{"compound": "interstitial O atom close to the interface of a-Al2O3 with bixbyite-type In2O3(001)", "system": "0.4 Å into the amorphous Al2O3 from interface 2, bonded to 2 Al + 1 In at charge +2, bonded to 4 Al at charge -2", "method": "r2SCAN meta-GGA", "remark": "one site in one model; the defect moves or rebonds away from this site; its depth differs with its charge; the same calculation in HSE06 missed its lab check", "transition level above valence band of bixbyite In2O3 (0/-2) [eV]": 1.64}
{"compound": "vitreous MgSiO3", "system": "one Ar atom, at one cell's lowest site, centred 2.56 Å from the nearest atom of the undisturbed glass, closest contact Ar to Mg 2.56 Å", "method": "r²SCAN+rVV10", "remark": "not checked against measurements; a learned potential made the glass; bonds of the glass change", "solution energy (from the free gas, negative if bound) [eV]": 0.26, "zero-point correction to the solution energy [eV]": 0.03}
{"compound": "amorphous indium gallium zinc oxide with an atomic ratio of In:Ga:Zn = 3:2:1", "system": "O atom (bonded to 2 In, 1 Ga and 1 Zn; 3.53 Å from the defect) at an O vacancy with one H 6.8 Å away (charge +1; as H on metal; the missing O was bonded to 2 In, 1 Ga and 1 Zn; the metals nearest to the vacant site are Zn at 1.9 Å, In at 1.9 Å, Ga at 2.3 Å, In at 2.5 Å and In at 3.4 Å)", "method": "HSE06 on r²SCAN geometries", "remark": "such values missed their lab check; a learned potential made the glass; includes a lasting rearrangement of the glass", "quadrupole coupling C_Q of ¹⁷O [MHz]": 2.15}
{"compound": "pristine (111) facet of Au", "system": "ordered monolayer of the alcohol C10H5F17O (R-OH → RO* + ½ H2, R = 1H,1H,2H,2H-perfluorodecyl), 3.43 molecules per nm², 1 per cell", "method": "rev-vdW-DF2", "remark": "not checked against measurements; without the herringbone reconstruction", "reaction energy per molecule (from the uncoated surface and the gas, negative if favourable) [eV]": 0.20, "reaction energy per area (from the uncoated surface and the gas, negative if favourable) [eV/nm²]": 0.7, "work function of the uncoated surface [eV]": 5.47}